{"formula": "AuCu3Sn4", "sg": "P2/m", "case": "Al_Sn center (next to 2 Au and 4 Cu), 1-in-16 replacement", "xc": "PBE", "cell parameter a [Å]": 5.203, "lattice constant b [Å]": 4.233, "lattice constant c [Å]": 7.331, "average of the 6 shortest interatomic distances from the doping site [Å]": 2.658, "change in cell volume per atom [%]": -1.383}
{"formula": "GeSi2N4", "sg": "P21/m", "xc": "PBE", "cell parameter a [Å]": 7.793, "lattice constant b [Å]": 2.985, "lattice constant c [Å]": 7.824, "ρ [g/cc]": 3.881, "mean nearest-neighbor separation [Å]": 1.758, "conventional unit-cell parameter β [deg]": 119.7}
{"formula": "CoPtNi", "sg": "P3m1", "xc": "PBEsol", "cell parameter a [Å]": 2.622, "lattice constant c [Å]": 6.193}
{"formula": "ordered GaAs0.6Sb0.4", "sg": "Cm", "xc": "PBEsol", "cell parameter a [Å]": 7.184, "lattice constant b [Å]": 4.153, "lattice constant c [Å]": 17.11}